DFT results

DFT (PBEsol) gives the (100) surface of orthorhombic MgGeN2 [Pna21] (8.2 Å film) an electron affinity of 3.53 eV.
r2SCAN+D3(BJ) gives N<sub>O</sub> (site 3 of 6) in MgZn<sub>5</sub>O<sub>6</sub> [P3m1] (doped with 16.7% nitrogen) a net spin moment of the cell of 0.989 μB and a largest spin moment on one atom of 0.653 μB.
DFT (PBE) gives the (100) face of PdNiSi<sub>2</sub> [Pmn2<sub>1</sub>] (3.4 Å thick film) a surface energy of 1.38 J/m².
WC gives the (110) face of face-centered cubic thorium (8.8 Å thick film) (remark: doubtful: it includes the strain energy of another functional's geometry) a surface energy of 1.39 J/m².
DFT (PBEsol) gives the (110) face of gallium(III) phosphide (5.8 Å thick film) a calculated band gap of 0.30 eV. Measurements on GaP (F-43m) find a band gap of 2.25 eV (p-type).
DFT (PBEsol) gives the (10-10) face of CuZn [R-3m] (4.5 Å thick film) a work function of 4.47 eV.
DFT (LDA) gives InGa<sub>3</sub>Se<sub>4</sub> [Pm] a mean electron effective mass of 0.07 electron masses.
DFT (PBEsol) gives Al substituting for Sn in AuSn [Cmcm] (under -1.5% of biaxial strain in the (11-20) plane, 1 in 16) a density of states within about 0.4 eV of the Fermi level of 0.361 states/eV per atom.
DFT (LDA) predicts that Al<sub>4</sub>In<sub>2</sub>Ga<sub>2</sub>Te<sub>3</sub>Se<sub>5</sub> [Pm] has a mean electron effective mass of 0.16 electron masses.
MACE-MPA-0 (machine-learned potential) predicts that the (110) surface of Nb [Im-3m] (9.4 Å film) has a surface energy of 2.04 J/m². When Nb (Im-3m) is measured, the mean surface energy is 2.1 J/m² (high temperature, near melting point).
r2SCAN+rVV10 gives WMoS2Se2 [Pm] (remark: doubtful) a mean electron effective mass of 0.63 electron masses.
DFT (PBEsol) gives the (10-10) face of palladium(II) selenide [P6<sub>3</sub>/mmc] (13.3 Å thick film) a work function of 5.24 eV.